Calculated properties

## one Ir adatom on Cl/Si(100)-(2×1) with Cl–Si–Si–Cl dimers
rev-vdW-DF2 results
remark: the same calculation in r2SCAN+rVV10 missed its lab check on barriers; the adatom is metastable, as it's lower once it enters or rearranges the surface; it may sink or react before it hops; it lies within the top layers, so is no ordinary adatom
hopping diffusion barrier along the second easiest direction: 1.620 eV

## AlH2(hfac) adsorbed on Cu(111), hfac: hexafluoroacetylacetonate
detailed balance with unit sticking on optB88-vdW//rev-vdW-DF2 results
remark: the same calculation in rev-vdW-DF2 missed its lab check on binding energies; a bond is so stretched that an adsorbate may be little more than its pieces
log10 of the desorption rate constant in s⁻¹ at 200 °C: 3.6
log10 of the desorption rate constant in s⁻¹ at 300 °C: 6.1
log10 of the desorption rate constant in s⁻¹ at 400 °C: 7.8

## hydroxylated α-cristobalite SiO$_2$(101) with 4.9 single silanols per nm², etch step (*O)2SiF2 + HF(g) → (*O)SiF3 + *OH (HF breaking the Si-O back bond; once the site has reacted with 1 HF), simulation cell with a 1.63 nm² cross-section parallel to the surface
ωB97M-V//r2SCAN+rVV10 results
remark: r2SCAN+rVV10 missed its lab check on barriers; a higher saddle may lie on the way
activation energy from the adsorbed state: 1.43 eV
E$_{TS}$ relative to the separated reactants: 0.85 eV
transition-state energy relative to the final state, E$_{TS}$ − E$_{FS}$: 1.10 eV

## loss of one H atom from adsorbed CH$_2$CHC(O)CHCCHC to the Ni(111) surface, leaving CHCHC(O)CHCCHC* and H*
harmonic transition-state theory on rev-vdW-DF2 results
remark: this method missed its lab check on barriers
log10 of the forward rate constant in s⁻¹ at 200 °C: 4.6
log10 of the forward rate constant in s⁻¹ at 300 °C: 6.1
log10 of the forward rate constant in s⁻¹ at 400 °C: 7.2
base-10 logarithm of the per-site reverse rate constant in s⁻¹ at 300 °C and unit coverages: 6.3

## bare non-crystalline InGaZnO$_4$, C atom (bonded to 3 H and C; 0.5 Å above the adsorbate-free surface's top heavy atom; one of 3 alike) of intact adsorbed Si(OEt)4, coverage 0.86 × 10¹⁴ cm⁻²
r2SCAN+rVV10 results
remark: one small patch, and a learned potential made the glass; at best metastable, as a reacted form is lower
shortest C-H bond distance: 1.09 Å
largest bonded C–H distance: 1.10 Å
internuclear distance of the carbon-carbon bond: 1.51 Å

## tetragonal P42/nmc ZrO$_2$ with Sc and V substituting 3.12% and 3.12% of the cations, respectively, zero external stress, random alloy modelled by one Zr$_{30}$ScVO$_{64}$ SQS
r2SCAN+rVV10 results
remark: this method missed its lab check
mean static k value at fixed strain: 42.4
minimum principal static dielectric constant (clamped, constant strain): 20.0
middle principal static relative permittivity at fixed strain: 52.9
highest principal static k value at fixed strain: 54.2

## ionization equilibrium [Co(OH)$_2$(H$_2$O)$_4$]⁺ ⇌ H⁺ + [Co(OH)$_3$(H$_2$O)$_3$] in aqueous media
ωB97M-V/SMD//B3LYP-D4 with 12 explicit outer waters plus a DLPNO-CCSD(T) correction found without them results
remark: the same calculation in ωB97M-V/SMD missed its lab check; the method's mean absolute error on like measurements is 1.9 log units; a large T1 diagnostic
pK_a at 25 °C: 5.7

## loss of one H atom from adsorbed CH$_3$CHOH to the Co(0001) surface, leaving CH$_2$CHOH* and H*
r2SCAN+rVV10//rev-vdW-DF2 results
remark: not checked against measurements
ΔE$_{rxn}$ (species adsorbed separately): -0.37 eV

## clean (110) surface of tungsten, reaction toluidine → C7H8N* + H* (by C-H scission; toluidine = p-toluidine), cell footprint 1.13 nm²
RPBE//r2SCAN+rVV10 results
remark: not checked against measurements
reaction energy from the separated reactants to the adsorbed products: -1.64 eV

## non-crystalline Ga-Zn oxide of metal composition Ga:Zn = 5:1, Ga atom (neighbours O at 1.81, 1.83 and 1.86 Å; nearest metal Ga at 2.76 Å; 1.86 Å from the defect) at an O vacancy (charge +1; the missing O was bonded to 3 Ga; nearest metals Ga at 1.5 Å, Ga at 1.9 Å, Ga at 2.2 Å, Ga at 3.2 Å and Ga at 3.6 Å)
HSE06 on r2SCAN geometries results
remark: not checked against measurements; a learned potential made the glass; this method's Ga and In couplings were 30 to 70% too small in two measured radicals; the isotropic part lacks core polarization; this form is never the stable one in HSE06
⁶⁹Ga isotropic hyperfine coupling constant: 947 MHz
smallest-magnitude principal value of the ⁶⁹Ga hyperfine tensor: 887 MHz
⁶⁹Ga HFC tensor principal value of intermediate magnitude: 892 MHz
principal ⁶⁹Ga hyperfine coupling constant of largest magnitude: 1061 MHz

## non-crystalline In-Ga oxide of metal composition In:Ga = 1:2, Ga atom (neighbours O at 1.84, 1.87, 1.88 and 1.89 Å; nearest metal In at 2.95 Å; 4.27 Å from the defect) at an O vacancy (charge +1; the missing O was bonded to 1 In and 2 Ga; nearest metals Ga at 1.5 Å, Ga at 1.9 Å, In at 2.4 Å, Ga at 3.5 Å and Ga at 3.5 Å)
LAK on r2SCAN geometries results
remark: not checked against measurements; a learned potential made the glass; the isotropic part lacks core polarization; this form is never the stable one in HSE06
⁶⁹Ga isotropic hyperfine coupling constant: 120 MHz
smallest-magnitude principal value of the ⁶⁹Ga hyperfine tensor: 115 MHz
⁶⁹Ga HFC tensor principal value of intermediate magnitude: 115 MHz
principal ⁶⁹Ga hyperfine coupling constant of largest magnitude: 131 MHz

## gaseous tBuCHO⁺, doublet, cation of: 2,2-dimethylpropanal
ωB97X-D3(BJ) results
min. signed Hirshfeld charge on one CH$_3$ unit: 0.13 e
Hirshfeld charge of the most positive CH$_3$ group: 0.15 e
net Hirshfeld charge on the carbon atom carrying no hydrogen atoms: 0.07 e
sum of Hirshfeld atomic charges in the CH group: 0.45 e
Hirshfeld charge q(O): 0.04 e
min. Hirshfeld spin pop., single CH$_3$ unit: 0.03

## gaseous GaMe(AsH3), name: (arsine)(methyl)gallium
ωB97X-D3(BJ) results
Hirshfeld charge q(Ga): 0.14 e
Hirshfeld charge of the methyl ligand: -0.26 e
Hirshfeld charge on the arsine ligand: 0.12 e

## Al$_3$Ru$_2$ (space group I4/mmm, no. 139), substitutional Co on the Al site (Co$_{Al}$), Wyckoff position 2a of Al
r²SCAN results
remark: not checked against measurements; it's magnetic in only some functionals
formation energy above that of the most favorable Co site, at the Ru-rich extreme where the formation energy of a native defect falls to zero: 0.23 eV
formation energy above that of the most favorable Co site, at the Al-rich extreme where the formation energy of a native defect falls to zero: 2.62 eV
ΔE$_f$ relative to the most stable Co site (midpoint chemical potentials): 0.84 eV

## Mn-doped antipolar orthorhombic Pbca ZrO$_2$ with 3.12% Mn on the cation sites and 1.56% charge-compensating O vacancies on the O sites, zero external stress, random alloy modelled by one Zr$_{31}$MnO$_{63}$ SQS
r2SCAN+rVV10 results
mean net Bader charge of Mn: 1.51 e
mean net Bader charge of Zr: 2.69 e
mean net Bader charge of O: -1.35 e

## gaseous SiF3(OiPr), name: trifluoro(isopropoxy)silane
ωB97M-V without VV10//ωB97X-D3(BJ) results
remark: not checked against measurements
isotropic static electronic polarizability: 9.42 Å^3